C5H13KN2O9P2 (space group P-1)
functional: r²SCAN+rVV10
K 3p electron count per atom (filled states): 6.0
K 3p-band center vs. VBM (occupied states): -10.87 eV
C 2p electron count per atom (filled states): 2.8
C 2p-band center vs. VBM (occupied states): -5.28 eV
P 3p electron count per atom (filled states): 1.4
P 3p-band center vs. VBM (occupied states): -5.46 eV

ScGaGe (space group Cmcm, no. 63)
functional: r2SCAN meta-GGA
Sc 3d electron count per atom (filled states): 2.0
DOS-weighted average of E − E<sub>F</sub> over occupied Sc 3d states: -1.97 eV
Ga 4s electron count per atom (filled states): 1.2
DOS-weighted average of E − E<sub>F</sub> over occupied Ga 4s states: -5.90 eV
Ga 4p electron count per atom (filled states): 2.0
DOS-weighted average of E − E<sub>F</sub> over occupied Ga 4p states: -3.27 eV